At the r²SCAN+rVV10 level, a surface Ru atom (bonded to 6 Al and 4 Ru, and to Cl of the adsorbate; 0.1 Å above the adsorbate-free surface's top heavy atom) beside intact adsorbed SiH3Cl on bare, unpassivated (110) RuAl (coverage 1.00 per nm²) (remark: at best metastable, as a reacted form is lower) shows a smallest bond length d(Ru–Al) of 2.58 Å, a longest Ru–Al bond length of 2.64 Å, a smallest bond length d(Ru–Ru) of 3.00 Å, a longest Ru–Ru bond of 3.06 Å and a distance from surface Ru to the bonded Cl atom of the adsorbate of 2.59 Å.